First-principles data

compound & symmetry & case & theory & remark & result \\
\hline
O(2×1)/Mo(110) with threefold-hollow adsorption at θ_O = 0.5 & - & surface Mo atom (bonded to 2 O and 10 Mo, and to C of the adsorbate; 1.0 Å below the adsorbate-free surface's top heavy atom) beside reacted AlEt3 (split into C4H10Al (on O) and C2H5 (on Mo)), adsorbate coverage of 0.89 per nm² & r²SCAN ΔSCF on r²SCAN+rVV10 geometries & its lab check passed, but had no case like this; other products may be lower & Mo 3d5/2 core-level binding energy (CLBE, Fermi-level reference, aligned to one measured peak) 228.38 eV; Mo 3d5/2 relative binding energy (substrate line set to zero) 0.48 eV; initial-state contribution to the substrate-referenced molybdenum 3d5/2 binding-energy shift 0.58 eV; Mo 3d5/2 final-state shift vs. the substrate line -0.10 eV \\
gas-phase reaction Mo2Cl8 → 2 MoCl4 & - & - & PBE0-D3(BJ) & not checked against measurements; a ground state's spin is unsure & Δ$_{diss}$H(298 K) 47.8 kJ/mol; reaction entropy ΔS at T = 298 K and p = 1 bar 170 J/(mol K) \\
SiO$_{2}$(101) (α-cristobalite, single SiOH: 4.9 nm⁻²) & - & surface O atom (bonded to Si, and to Ir of the adsorbate; accepting an H bond from O; 0.5 Å below the adsorbate-free surface's top heavy atom) beside the adsorbed product of the step O-H* + Ir(EtCp)(cod) → O-Ir(cod)* + EtCpH (cod = 1,5-cyclooctadiene), adsorbate coverage of 0.61 per nm² & r²SCAN ΔSCF on r²SCAN+rVV10 geometries & its lab check passed, but had no case like this; the product may have lower forms & E$_{B}$(O 1s) (adsorbate-free surface E$_{vac}$ = 0, calibrated to one experimental line) 535.88 eV; O 1s relative binding energy (substrate line set to zero) -2.09 eV; initial-state contribution to the substrate-referenced oxygen 1s binding-energy shift -1.19 eV; O 1s final-state shift vs. the substrate line -0.90 eV \\
InGaZnO4 & P2/m & W on In's site next to a vacancy of Ga, Ga and Zn ordered in rows, charge +1, spin 1/2, on the In site with 6 O at a mean 2.19 Å, about C1 symmetry, nucleus: W with 7 O at 1.79 to 2.41 Å, part of the defect, 4.52 Å from the atom with the most spin & HSE & transition-metal guests' couplings missed their lab check; not fully relaxed; the PAW potential made test molecules' isotropic parts too large; the isotropic part lacks core polarization; in a test radical the isotropic part was over 25% off the all-electron value & ¹⁸³W hyperfine tensor principal value of smallest magnitude -0.01 MHz; ¹⁸³W hyperfine tensor principal value of intermediate magnitude -0.05 MHz; largest-magnitude principal value of the ¹⁸³W hyperfine tensor -0.13 MHz \\
Σ3 [1$\bar{1}$0] asymmetric tilt grain boundary joining the (22$\bar{1}$) and (001) planes in rocksalt TiN & - & - & GGA-PBEsol & not checked against measurements & work of separation 2.36 J/m² \\
amorphous Si$_{3}$N$_{4}$ with 4.3×10¹⁴ cm⁻² NH$_{2}$ and 4.3×10¹⁴ cm⁻² NH & - & RuO4 adsorbed on a full inhibitor layer of butanoic acid (bound by nPrCOOH + NH2* → C4H7O2* + NH3; 4.3 per nm²), 1.16 nm² periodic slab model & r²SCAN+rVV10 & one patch of a glass that a learned potential made; the slab has a lower form & d(Ru_mol···O_inh), shortest 3.20 Å; z-position of the precursor Ru relative to the top heavy atom of the undisturbed layer -0.9 Å; net Bader charge of the adsorbed molecule -0.11 e \\
the reaction WOCl4* + Si* → WOCl3* + SiCl* on Si-terminated tetragonal WSi2(112) & - & - & rev-vdW-DF2 & this method puts whole depositions too far uphill; the surface itself rearranges & reaction energy E$_{rxn}$, non-interacting separate adsorbates -0.62 eV \\
monoclinic hafnia & - & rhodium interstitial, net spin moment: 1 μB for charge 0, 0 μB for charge -1 & HSE & one charge is never the lowest (negative U); one vibration describes it poorly; such barriers missed their lab check, and real ones can be far lower & classical thermal barrier for electron capture from the 1D configuration-coordinate model, starting charge state 0 0.01 eV; nonradiative electron capture barrier in the Marcus approximation, charge state 0 before capture 0.00 eV \\
aqueous conversion of [LaF4(H2O)3]⁻ (capped octahedral, singlet) to [LaF4(H2O)3]⁻ (pentagonal bipyramidal, singlet) & - & - & ωB97M-V/SMD//B3LYP-D4 with 12 explicit outer waters and a learned potential's vibrations & not checked against measurements; unsure by about 10 kJ/mol & ΔG° at 25 °C 16.0 kJ/mol \\
CHC/RhAl(110), Al/Rh-terminated surface & - & periodic surface cell of 1.01 square nanometres & optB88-vdW//rev-vdW-DF2 & not checked against measurements; the surface itself rearranges; at best metastable in rev-vdW-DF2 & adlayer formation energy per adsorbate at 10.9/nm², with gaseous CH$_{4}$ and H$_{2}$ as reference states 4.19 eV \\
gaseous Cr(CO)4 & - & name: tetracarbonylchromium & B2GP-PLYP-D3(BJ)//ωB97X-D3(BJ) & this method's mean absolute error is over its lab check's limit; a ground state's spin is unsure & adiabatic ionization potential 7.90 eV \\
the reaction CH2C(O)CHC(CH2)O* → CH2CCHC(CH2)O* + O* on Sc/Si-terminated ScSi(010) (axes c < a < b) & - & - & harmonic transition-state theory on rev-vdW-DF2 & this method missed its lab check on barriers & base-10 logarithm of the forward reaction rate constant in s⁻¹ at 200 °C -3.8; base-10 logarithm of the forward reaction rate constant in s⁻¹ at 300 °C -0.9; base-10 logarithm of the forward reaction rate constant in s⁻¹ at 400 °C 1.2 \\
SiC & P63mc & single Shockley stacking fault (4,2) on (0001), 6H polytype, Zhdanov numbers counted towards the Si face & PBEsol on r²SCAN geometries & - & electron potential-energy step across the fault, towards the cation face 0.000 eV \\
hydroxylated m-ZrO$_{2}$($\bar{1}$11), bridging OH coverage 4.5 nm⁻² & - & reaction O-H* + Zr(NMe2)4 → O-Zr(NMe2)3* + HNMe2 (Zr(NMe2)4 = tetrakis(dimethylamido)zirconium) at a full inhibitor layer of bis(dimethylamino)dimethylsilane (bound by SiMe2(NMe2)2 + H* → SiC4H12N* + C2H7N; 2.3 per nm²), supercell area 1.33 nm², p$_{gas}$ = 10 Pa & transition-state theory on optB88-vdW//r²SCAN+rVV10 & not checked against measurements; from a constrained structure, not a true saddle; the reference layer relaxed to a lower form; with estimated vibrations & base-10 logarithm of the unimolecular rate constant from the adsorbed state in s⁻¹ at 250 °C -43.9 \\
adsorbate-free anatase TiO$_{2}$(101) & - & ordered monolayer of the phosphonic acid C10H6F17O3P (R-PO(OH)2 → RPO3H* + H*, R = 1H,1H,2H,2H-perfluorodecyl, H* on a surface anion), 2.07 molecules/nm², 2 per cell & optB88-vdW on rev-vdW-DF2 geometries & this kind of calculation missed its lab check; such changes were mostly too negative & work function shift ΔΦ on coating (vacuum-level step, excluding band bending) 0.03 eV \\
reaction Cu(hfac)2* → Cu(CF3C(O)CC(CF3)O)(hfac)* + H* on Al-terminated θ-CuAl2(001) & - & hfac: hexafluoroacetylacetonate & RPBE//rev-vdW-DF2 & this method puts whole depositions too far uphill & reaction energy E$_{rxn}$, non-interacting separate adsorbates 0.88 eV \\
B-niobium(V) oxide & C2/c, #15 & germanium-for-niobium substitution & r²SCAN & - & closest germanium–oxygen distance, charge state +1 1.79 Å; Ge dopant offset from the lattice site at q = +1 0.18 Å; closest germanium–oxygen distance, charge state 0 1.85 Å; Ge dopant offset from the lattice site at q = 0 0.21 Å; closest germanium–oxygen distance, charge state -1 1.84 Å; Ge dopant offset from the lattice site at q = -1 0.17 Å \\
KNb4O5F & P4/mmm & r2SCAN structure & HSE & - & average Fermi velocity 6.11 ×10⁵ m/s \\
F⁻-induced Si–O bond scission in the SiO$_{2}$ model cluster Si(OSiH$_{3}$)(OH)F-OSiH$_{3}$ in water & - & plus 3 explicit H2O, etchant conc. 1 M, proceeding associatively & ωB97M-V/C-PCM//B3LYP-D4 & this method missed its lab check & effective activation Gibbs energy at 25 °C (maximum rise above the lowest preceding minimum, reactants included) 66.4 kJ/mol; log₁₀(k$_{TST}$/s⁻¹) per bond (25 °C, [etchant] = 1 M) 1.2 \\
gas-phase ion-pair formation e⁻ + Ir(acac)(CO) → Ir(CO)⁺ + acac⁻ + e⁻ & - & acac: acetylacetonato & B2GP-PLYP-D3(BJ)//ωB97X-D3(BJ) & not checked against measurements & thermochemical threshold at 0 K 9.65 eV \\
gas-phase dissociation HfCl(OMe)3⁻ → HfCl(OMe)2 + OCH3⁻ & - & - & ωB97M-V//ωB97X-D3(BJ) & not checked against measurements; the ion is at best metastable; a dipole-bound anion wouldn't show in this basis & dissociation energy at 0 K 3.40 eV \\
pristine C54 TiSi$_{2}$(001) & - & surface Ti atom (bonded to 8 Si, and to O of the adsorbate; level with the adsorbate-free surface's top heavy atom) beside intact adsorbed EtOH, adsorbate coverage of 0.64 per nm² & RPBE ΔSCF on r²SCAN+rVV10 geometries & its lab check passed, but had no case like this; the thin slab distorts; the surface is metastable, as it has a lower form; its calibration, in a metal, may not carry over & Ti 2p3/2 core-level binding energy (CLBE, Fermi-level reference, aligned to one measured peak) 454.05 eV \\
a-Al$_{2}$O$_{3}$ & - & reaction Al-O + HF → Al-F + H-O of one molecule with one Al-O bond, one site picked for a low-lying product, d(Al–O) = 1.68 Å, ∠Al–O–Al = 125°, attacked Al bound to 4 O, leaving O to 2 Al & r²SCAN+rVV10 & this method missed its lab check on reaction energies; a learned potential made the glass; other bonds change too; the search is unsure in glasses with a metal; the molecule falls apart with no barrier; the attacked bond doesn't fully break & net reaction energy E$_{rxn}$ (reference: molecule in vacuum and empty glass matrix, negative values favorable) -1.59 eV \\
the reaction CH2NCH2* → CH2N* + CH2* on Si-terminated NiSi2(111) & - & - & rev-vdW-DF2 & not checked against measurements & reaction energy E$_{rxn}$, non-interacting separate adsorbates 0.44 eV \\